Computed values

crystal, space group, method, calculated bandgap energy [eV], experiment
K2CuSbCl6, P1, r²SCAN+rVV10, 2.04, -
C14H8N2O2, P21/c, hybrid DFT (HSE06), 3.28, -
Hg2CdSeS2, Cmc2_1, hybrid DFT (HSE06), 0.83, -
PtAt2Br2, Cmmm, r²SCAN+rVV10, 0.22, -
Y3Pt4Ge13 (yttrium platinum germanide), R3c, DFT (r2SCAN), 0.00, "Y3Pt4Ge13 (monoclinic low-temperature form): band gap 0 eV (a metal, no gap)"
Rb4(O2)2Cl, P2/m, r²SCAN+rVV10, 0.27, -
Cr3Se3S, Cm, hybrid DFT (HSE06), 0.00, -
Rb3Ca2CdF9 (rubidium calcium cadmium fluoride), P-3m1, hybrid DFT (HSE06), 7.51, -
LaCoAuGe2 (lanthanum cobalt gold germanide), I-4m2, DFT (r2SCAN), 0.00, -
K2Al2Sb3 (potassium aluminum antimonide), P2_1/c, r²SCAN+rVV10, 1.15, -
CdAl2I8 (cadmium aluminum iodide), C2/m, hybrid DFT (HSE06), 3.28, -
CdBe4Te5, I-4m2, GW (G0W0 from r²SCAN), 2.92, -